Computed values

crystal & symmetry & case & functional & remark & result \\
\hline
Rh & Fm-3m, No. 225 & Pd substituting for Rh at the unstable stacking fault for 1/6[11-2] slip on (111) & r2SCAN & not checked against measurements & segregation energy at the site closest to the fault plane (negative = bound) -0.113 eV; change in fault energy per 1% of sites, estimated for a dilute random solid solution -3.7 mJ/m² \\
the reaction CHNH2* → CHNH* + H* on Si/Ti-terminated C54-TiSi2(131) (axes a < b < c) & - & - & RPBE//rev-vdW-DF2 & not checked against measurements & ΔE$_{r}$ (each adsorbed species calculated separately) -0.01 eV \\
isolated slab with 6 metal-atom layers built from bulk P42/nmc HfO$_{2}$ in the (001) orientation & - & H$_{2}$O adsorbed on both surfaces at 4 per 25 Å² each, indexed to lattice parameters 3.6, 3.6 and 5.2 Å & LDA on r2SCAN+rVV10 geometries & the same calculation in r2SCAN+rVV10 missed its lab check; the film left that phase as it relaxed, and what it became depends on the search & binding energy per adsorbed H$_{2}$O relative to the pristine film (negative for favorable binding) -1.515 eV \\
the gas-phase dissociation ZrCpF3⁻ → ZrCpF2 + F⁻ & - & - & ωB97M-V//ωB97X-D3(BJ) & not checked against measurements & ΔE of dissociation at 0 K 3.29 eV \\
GeH$_{4}$/Si(100)-(2×1) with OH and H on opposite ends of each dimer and every OH on the same side of the row & - & undissociated, 0.85 molecules/nm² & r2SCAN+rVV10 & - & shortest non-bonded adsorbate Ge to surface O distance 3.10 angstrom; maximum change in Ge–H bond length upon adsorption 0.011 angstrom \\
aqueous-phase Si-C bond scission by acidic hydrolysis (H$_{3}$O⁺) in the Si(OH)$_{3}$-CH$_{2}$SiH$_{3}$ cluster model of SiC or SiCO & - & 1 M etchant, +2 explicit H2O, dissociative route & ωB97M-V/C-PCM//B3LYP-D4 & this method missed its lab check; probably too high, as the hydronium must stay beside the bond & relative Gibbs energy of the pre-reactive complex (25 °C, separated reactants as zero) 25.0 kJ mol⁻¹; free energy ΔG at 25 °C of the first activated complex, for transfer of H, taking the separated reactants as zero 145.1 kJ mol⁻¹; ΔG(IM1) vs. separated reactants (bond intact, 25 °C) 114.0 kJ mol⁻¹; Gibbs free energy of the second intermediate (bond cleaved, nothing in its place) relative to the separated reactants at 25 °C 94.0 kJ mol⁻¹; G(TS3, Si-O forming) − G(separated reactants) at 25 °C 105.5 kJ mol⁻¹; ΔG(separated reactants → product complex) at 25 °C -47.6 kJ mol⁻¹ \\
anatase cell of 8 TiO$_{2}$ units with barium replacing 1 of the titanium atoms and 2 H in the interstices & - & space group P1, lowest-energy configuration sampled, fully relaxed at zero pressure, a ≤ b in the parent anatase frame, single domain, strain held fixed, 0 K & PBEsol & the same calculation in r2SCAN+rVV10 missed its lab check; its symmetry isn't settled & average static permittivity ⟨ε$_{s}$⟩ 39.9; static dielectric constant ε$_{0}$ in the a direction 50.4; zero-frequency dielectric constant for E ∥ b 41.9; c-axis static κ 27.3 \\
amorphous Si$_{3}$N$_{4}$ with 4.3×10¹⁴ cm⁻² NH$_{2}$ and 4.3×10¹⁴ cm⁻² NH & - & reaction N-H* + MoCl5 → N-MoCl4* + HCl at a full inhibitor layer of pinacolborane (bound by HBpin + H* → BC6H12O2* + H2; 1.7 per nm²), 1.16 nm² supercell, gas pressure 10 Pa & transition-state theory on rev-vdW-DF2//r2SCAN+rVV10 & not checked against measurements; its edge-sharing tetrahedra may be unusually reactive; one patch of a glass that a learned potential made; the slab has a lower form; with estimated vibrations & Arrhenius activation energy of the reaction from the adsorbed state at 400 °C 0.88 eV; log10 of the surface reaction rate constant relative to the adsorbed state, k in s⁻¹, T = 400 °C 5.0; log10 γ (γ = reaction probability per collision) at 400 °C -6.9 \\
aqueous conversion of [CdCl(OH)(H2O)3] (distorted trigonal bipyramidal, singlet) to [CdCl(OH)(H2O)] (T-shaped, singlet) & - & equation balanced using liquid H2O & LC-ωPBE-D3(BJ)/SMD//B3LYP-D4 with no outer waters & not checked against measurements & standard ΔG at 25 °C 1.2 kJ mol⁻¹ \\
gas-phase reaction Cu(iPr-fmd) → Cu + iPr-fmd & - & iPr-fmd: N,N'-diisopropylformamidinato & ωB97M-V//PBE0-D3(BJ) & not checked against measurements & enthalpy of bond dissociation at 298 K 268.8 kJ mol⁻¹; Gibbs energy change on reaction at 298 K and 1 bar 226 kJ mol⁻¹; Gibbs energy change on reaction at 500 K and 1 bar 196 kJ mol⁻¹; Gibbs energy change on reaction at 700 K and 1 bar 166 kJ mol⁻¹ \\
aqueous conversion of [In(C7H6N2)(H2O)5]³⁺ (octahedral, singlet, ligand bound by 1 ring N, protonated at ring N) to [In(C7H6N2)(H2O)6]³⁺ (pentagonal bipyramidal, singlet, ligand bound by 1 ring N, protonated at ring N) & - & balanced by liquid water; ligand, in any protonation state: benzimidazole & LC-ωPBE-D3(BJ)/SMD//B3LYP-D4 with no outer waters & not checked against measurements & standard ΔG at 25 °C 29.1 kJ mol⁻¹ \\
amorphous InGaZnO$_{4}$ quenched at 270 K/ps & - & Ga atom (bonded to 5 O at 1.89 to 2.06 Å), undefected host, quenched structure no. 2 & LAK on r2SCAN geometries & such values missed their lab check; a learned potential made the glass & quadrupole interaction constant C_Q of the ⁷¹Ga nucleus -20.9 MHz \\
MoO$_{2}$(CH$_{3}$)Br* + H* -> MoO$_{2}$Br* + CH$_{4}$* on Mo (111) & - & - & rev-vdW-DF2 & this method missed its lab check & activation energy relative to the separately adsorbed reactants 0.89 eV \\
Al(CH3)2 adsorbed on Al/Rh-terminated RhAl(110) & - & - & RPBE//rev-vdW-DF2 & the same calculation in rev-vdW-DF2 missed its lab check & formation energy w.r.t. Al(s) + CH$_{4}$(g) + H$_{2}$(g) 0.62 eV \\
a 3-atom Ta cluster on hydroxylated α-Al2O3(0001), with 15.3 bridging OH per nm² & - & - & r2SCAN+rVV10 & this method missed its lab check; reactions weren't searched for, so a lower one may exist & energy of the surface-bond-breaking configuration relative to the lowest-energy intact configuration -2.53 eV \\
V_O defect in amorphous In-Ga-Zn oxide, In/Ga/Zn = 2/1/1 & - & 171-atom supercell, sample 5 & r2SCAN & a learned potential made the glass; not checked against measurements & long-range migration enthalpy E$_{m}$ from the ground-state site, q = +2 1.44 eV \\
dissociation of adsorbed SiHCl$_{3}$ into adsorbed SiCl$_{3}$ and H on W(110) & - & - & optB88-vdW//rev-vdW-DF2 & not checked against measurements & ΔE$_{r}$ (each adsorbed species calculated separately) -2.08 eV \\
vapor-phase conversion of AlH(CH$_{3}$)$_{2}$ and SiH$_{2}$Cl$_{2}$ into Al(CH$_{3}$)$_{2}$Cl and SiH$_{3}$Cl by exchange of ligands & - & - & PBE0-D3(BJ)//ωB97X-D3(BJ) & not checked against measurements & ΔH‡ (298 K, singlet path, vs. separated reactants) -19.7 kJ mol⁻¹ \\
zinc-blende SiGe & - & (P$_\text{Ge}$–Va$_\text{Si}$) defect complex, an ordered alloy, charge 0, spin 1/2, about Cs symmetry, nucleus: Ge with 3 Si at 2.41 to 2.50 Å, 3.64 Å from the atom with the most spin, mean of 2 alike & r2SCAN on HSE06 geometries & - & atomic spin population (Voronoi partitioning) 0.031 electrons \\
LaTiGe$_{3}$ & P6$_{3}$/mmc, No. 194 & structure optimized with r2SCAN & HSE06 + Boltzmann transport with a constant relaxation time & the same calculation in r2SCAN missed its lab check on Hall coefficients for a constant mean free path; a component's sign depends on the scattering that is assumed & ordinary Hall coefficient R$_{0}$ at 295 K in a weak field parallel to a (negative for electron-like carriers) 0.724 ×10⁻¹⁰ m³/C; 295 K low-field ordinary Hall coefficient (B along c, electrons negative, holes positive) -7.01 ×10⁻¹⁰ m³/C; directionally averaged low-field Hall coefficient R$_{0}$ at T = 295 K -1.85 ×10⁻¹⁰ m³/C \\
single Mo-for-Ni substitution 0.1 Å under the mixed Ni–Si termination of NiSi(010) & - & b < a < c setting & BEEF-vdW on rescaled rev-vdW-DF2 geometries & the same calculation in rev-vdW-DF2 missed its lab check on pure metals & reaction energy for substituting Mo for Ni, consuming solid Mo and forming ferromagnetic solid Ni 1.29 eV; impurity segregation energy, E(this site) − E(same site type 5.0 Å deep) -0.28 eV \\
L12 Pd3Sn & Pm-3m & r2SCAN structure & r2SCAN with spin–orbit coupling & - & Sharvin conductance per unit area through the (001) plane 0.163 ×10¹⁵ S/m²; Sharvin conductance per unit area through the (110) plane 0.164 ×10¹⁵ S/m²; Sharvin conductance per unit area through the (111) plane 0.157 ×10¹⁵ S/m² \\
amorphous SiO$_{2}$ surface with an OH density of 4.1 nm⁻² & - & reaction O-H* + Si(nPr)Cl3 → O-SiCl3* + C3H8 (first ligand exchange), A = 1.45 nm² per surface cell & transition-state theory on HSE06-D3(BJ)//r2SCAN+rVV10 & r2SCAN+rVV10 missed its lab check on barriers; one patch of a glass that a learned potential made & log10 r (r in s⁻¹ per free site), from the gas phase at 1 Torr and 100 °C -16.8; log10 r (r in s⁻¹ per free site), from the gas phase at 1 Torr and 200 °C -13.5; log10 r (r in s⁻¹ per free site), from the gas phase at 1 Torr and 300 °C -11.3; log10 r (r in s⁻¹ per free site), from the gas phase at 1 Torr and 400 °C -9.7; log10 of the rate coefficient in s⁻¹ for crossing the barrier out of the adsorbed state at 100 °C -15.5; log10 of the rate coefficient in s⁻¹ for crossing the barrier out of the adsorbed state at 200 °C -9.7 \\
isolated system of one neutral rhodium atom and one neutral iridium atom & - & ΔE = E$_{pair}$ − ΣE_atom, lowest electronic state identified & scalar-relativistic ωB97M-V & not checked against measurements & V(r = 0.9 Å) 408.7 eV; V(r = 1 Å) 244.5 eV \\
bare copper(111) & - & reaction [CH3S]* + Hf(NMe2)4 → NMe2* + [CH3S]Hf(NMe2)3 (Hf(NMe2)4 = tetrakis(dimethylamido)hafnium) at a full inhibitor layer of methanethiol (bound by MeSH → CH3S* + ½ H2; 6.1 per nm²), less one molecule per cell,, A = 1.48 nm² per cell & rev-vdW-DF2//r2SCAN+rVV10 & not checked against measurements & apparent activation energy relative to the separated reactants 0.29 eV; activation barrier from the adsorbed state 0.62 eV; E(adsorbed products) − E(separated reactants) 0.00 eV; ΔE, separated reactants → separated products 1.04 eV \\
PH$_{3}$/NiSi$_{2}$(111) (Si-terminated) & - & - & rev-vdW-DF2 & this method missed its lab check on binding energies & ΔG$_{ads}$ (harmonic approximation, 200 °C, 10 Pa) 0.74 eV; ΔG$_{ads}$ (harmonic approximation, 300 °C, 10 Pa) 0.96 eV; ΔG$_{ads}$ (harmonic approximation, 400 °C, 10 Pa) 1.17 eV \\
gaseous SiF3(StBu)⁺ & - & doublet, cation of: (tert-butanethiolato)trifluorosilane & ωB97X-D3(BJ) & - & Hirshfeld atomic charge of Si 0.66 e; per-atom F Hirshfeld charge -0.13 e; Hirshfeld charge on the tert-butanethiolato ligand 0.74 e; Si Hirshfeld spin population 0.04; Hirshfeld N$_{α}$ − N$_{β}$ for each F atom 0.01; Hirshfeld spin population on the tert-butanethiolato ligand 0.94 \\
In-doped antipolar orthorhombic Pbca HfO$_{2}$ with 12.5% In on the cation sites and 3.12% charge-compensating O vacancies on the O sites & - & cell and ions relaxed to zero stress, single Hf$_{28}$In$_{4}$O$_{62}$ SQS cell & r2SCAN+rVV10 & not checked against measurements & short lattice constant of the pseudocubic cell 5.033 angstrom; intermediate pseudocubic lattice parameter 5.047 angstrom; max(a$_{pc}$, b$_{pc}$, c$_{pc}$) 5.229 angstrom \\
polar orthorhombic (Pca21) Hf0.5Zr0.5O2 with Sc on 6.25% of the cation sites, compensating vacancies on 1.56% of the O sites and uncompensated vacancies on 3.12% of the O sites & - & stress-free, one quasi-random Hf15Zr15Sc2O61 cell, single domain, axis 1 the long one and 3 along the polarization as counted from fluorite & PBEsol & not checked against measurements & elastic tensor component C$_{44}$ 78 GPa; elastic tensor component C$_{55}$ 79 GPa; elastic tensor component C$_{66}$ 111 GPa \\
AlN & - & As$_\text{Al}$ defect, charge +1, spin 1/2, about Cs symmetry, nucleus: As with 4 N at 1.92 to 2.04 Å, part of the defect, 2.04 Å from the atom with the most spin & DD-PBE0 on HSE06 geometries & this charge is never the stable one & atomic spin population (Voronoi partitioning) 0.200 electrons \\
interstitial C at the coincidence interface of B20 CoSi(001) with Ru(0001) & - & one solute atom per 0.96 nm², matched at 5:15 surface cells, rotated by 11.6°, Ru strained by 2.5% and -1.4% & r2SCAN & this method missed its lab check; an idealized interface, with no sites tried inside the Ru; the host has moments that may be an artifact; the interface was relaxed in a higher electronic state; the conductor would break within itself first & ΔW$_{sep}$ per solute atom (Rice-Wang), solute on the Ru fracture surface, negative for embrittlement -1.18 eV; W$_{sep}$(segregated) − W$_{sep}$(clean), solute on the Ru free surface -0.20 J m-2 \\
Cl in place of one Mo atom 3.1 Å below the Si-terminated tetragonal MoSi2(112) surface & - & Cl relaxes off the site & rev-vdW-DF2 & this method missed its lab check on pure metals & substitutional formation energy E$_{f}$ (μ_Cl from gaseous HCl minus 1/2 H$_{2}$, μ_Mo from bulk solid Mo) 5.33 eV; impurity segregation energy, E(this site) − E(same site type 5.0 Å deep) -0.94 eV \\